Computed values

According to G₀W₀@r2SCAN (with r2SCAN's spin-orbit coupling added), orthorhombic Cs2LiO4V [Cmc21, No. 36] has a theoretical minimum direct band gap (G0W0+SOC) of 6.81 eV and a theoretical direct QP gap minus fundamental QP gap (G_0W_0, SOC included) of 0.03 eV.
According to r²SCAN, Ti3Nb3W2O16 [C2] has a spectral width of the transparent region above the lowest plasmon frequency of 0.00 eV, a width of the photon-energy range with indefinite permittivity of 0.11 eV, a chroma C* of 12, a perceptual lightness L* of 48, an a* (CIE 1976 L*a*b*) of 1 and a b* (yellowness/blueness) of -11.